H/Si(100) at a coverage of 3.4 nm⁻² (substrate initially bare with p(2×2) buckled dimers), recoil ejection of SiH from the surface, 9.649 eV of recoil energy imparted along the outward normal to the entire SiH moiety, attached via 3 Si–Si bonds with its Si lying 1.39 Å beneath the topmost atom, 1.18 nm² simulation cell, 0 K, single run / r2SCAN molecular dynamics / net restoring force F acting on the recoiling SiH at 6.85 fs 3.57 eV/Å / net restoring force F acting on the recoiling SiH at 14.2 fs 4.68 eV/Å / net restoring force F acting on the recoiling SiH at 22.88 fs 3.50 eV/Å / net restoring force F acting on the recoiling SiH at 32.7 fs 1.79 eV/Å / net restoring force F acting on the recoiling SiH at 44.52 fs 1.50 eV/Å / net restoring force F acting on the recoiling SiH at 59.79 fs 0.92 eV/Å